Simulation summary

Compound	Space group	measured	Functional	Result
ordered InTe$_{0.5}$Se$_{0.5}$	P$\bar{6}$m2	-	HSEsol	V/N 32.2 Å^3/atom
SrSc$_{2}$O$_{4}$ (strontium scandate)	Cmcm	SrSc2O4 (Pnma): density 4.59 g/cm³	r²SCAN	mass per unit volume 4.56 g/cm^3; decomposition energy (negative if stable) 32 meV per atom; cohesion energy 6.63 eV atom⁻¹